Calculated properties

[r2SCAN meta-GGA] ScIn3O6 [Ibca]: mass per unit volume = 6.29 g cm⁻³, cohesive energy per atom = 5.16 eV per atom